Formula & Space group & Method & Formation energy [eV/atom] \\
\hline
Ir2Ta & Fd-3m & OFR2 & -0.20 \\